{"compound": "monoclinic Al1 B1 Ga2 N4", "space_group": "Cm", "method": "PBEsol", "ΔH_f [eV per atom]": -0.76}
{"compound": "SiO2", "space_group": "P6222", "method": "PBE", "remark": "doubtful: it includes the strain energy of another functional's geometry", "ΔH_f [eV per atom]": -2.79, "experiment": "SiO2 (α-tridymite): formation enthalpy = -909.06 kJ/mol (298 K)"}
{"compound": "orthorhombic europium cobalt arsenide EuCo5As3", "space_group": "Cmcm", "method": "PBE+U", "ΔH_f [eV per atom]": -0.40}
{"compound": "monoclinic zirconium titanium molybdenum sulfide Zr2TiMoS8", "space_group": "P2/m", "method": "PET-OMat-S (machine-learned potential)", "remark": "doubtful: it includes the strain energy of another functional's geometry", "ΔH_f [eV per atom]": -1.19}
{"compound": "TaNb3Se8", "space_group": "P2/m", "method": "r²SCAN+D3(BJ)-ATM", "remark": "doubtful: it includes the strain energy of another functional's geometry", "ΔH_f [eV per atom]": -0.79}
{"compound": "VWMo2S8", "space_group": "P-6m2", "method": "optB88-vdW", "remark": "doubtful: it includes the strain energy of another functional's geometry", "ΔH_f [eV per atom]": -1.11}
{"compound": "tetragonal ordered AgAl0.5Ga0.5Te2", "space_group": "I-4", "method": "PET-OMAD-S+D3(BJ) (machine-learned potential)", "ΔH_f [eV per atom]": -0.15}
{"compound": "monoclinic barium manganese nickel fluoride BaMnNiF7", "space_group": "C2", "method": "PBE+U", "ΔH_f [eV per atom]": -3.09}
{"compound": "trigonal ordered W0.5Mo0.5SeTe", "space_group": "P3m1", "method": "r²SCAN+rVV10", "remark": "doubtful: it includes the strain energy of another functional's geometry", "ΔH_f [eV per atom]": -0.40}
{"compound": "AlWN2", "space_group": "P-3m1", "method": "PET-OMat-S (machine-learned potential)", "ΔH_f [eV per atom]": -0.67}
{"compound": "orthorhombic ordered YAlGe0.75Si0.25", "space_group": "Amm2", "method": "r2SCAN", "remark": "doubtful: it includes the strain energy of another functional's geometry", "ΔH_f [eV per atom]": -0.71}
{"compound": "rhombohedral indium gallium aluminum nitride InGa4AlN6", "space_group": "R3", "method": "PET-OMat-S+D3(BJ) (machine-learned potential)", "ΔH_f [eV per atom]": -0.66}
{"compound": "orthorhombic potassium scandium titanium oxide KScTi2O6", "space_group": "Amm2", "method": "PBEsol", "ΔH_f [eV per atom]": -3.00}
{"compound": "Ag2AlBZrO6", "space_group": "R3m", "method": "SCAN", "ΔH_f [eV per atom]": -2.19}
{"compound": "rhombohedral bismuth iron aluminum oxide Bi2FeAlO6", "space_group": "R3", "method": "PBE", "ΔH_f [eV per atom]": -1.63}
{"compound": "orthorhombic ordered Hf0.5Ti0.5Si", "space_group": "Cmmm", "method": "PBEsol", "ΔH_f [eV per atom]": -0.55}